| compound | symmetry | case | method | remark | result | measured |
|---|---|---|---|---|---|---|
| NiSe | P4/nmm | - | rev-vdW-DF2 | - | ΔE$_{f}$ -0.2 eV/atom | NiSe (phase not stated): formation enthalpy -14.1 kcal/mol (298 K) |
| Nb$_{4}$TiN$_{5}$ | I4/mmm | -0.5% biaxial strain in the (100) plane | PBE | - | cell volume per atom 11 Å3/atom | - |
| BaVS$_{3}$ | P6$_{3}$/mmc | on the lattice of BaZrS3 | r2SCAN | - | near-Fermi-level density of states (DOS, window half-width ≈ 0.2 eV) 0.408 states/eV per atom; spin polarisation of the electronic states near the Fermi level 94.16 %; maximum local spin moment 1.314 μ_B | - |
| Rb$_{2}$AgFe$_{3}$F$_{12}$ | C2/m | - | PBE+U | - | maximum local spin moment 4.420 μ_B | - |
| MgSnN$_{2}$ | P3m1 | on the lattice of MgGeN2 | PBE | - | modulus of rigidity (Hill average) 48.28 GPa; VRH Young's modulus 135.0 GPa; C11 316.4 GPa; C12 195.9 GPa; C13 161.0 GPa | - |
| TiPtSe$_{2}$Te$_{2}$ | P$\bar{3}$m1 | at 1 GPa | rev-vdW-DF2 | - | near-Fermi-level density of states (DOS, window half-width ≈ 0.2 eV) 0.590 states/eV per atom; spin polarisation of the electronic states near the Fermi level 41.79 %; maximum local spin moment 0.280 μ_B | - |
| In$_{4}$AlSb$_{5}$ | I$\bar{4}$ | - | r2SCAN | doubtful: it includes the strain energy of another functional's geometry | ΔE$_{f}$ -0.3 eV/atom | - |
| Sr$_{2}$Nb$_{2}$O$_{7}$ | Cmc2$_{1}$ | -1% biaxial strain in the (100) plane | PBEsol | - | theoretical bandgap energy 2.6 eV | unstrained Sr2Nb2O7 (layered perovskite, Cmc21): band gap 4.0 eV |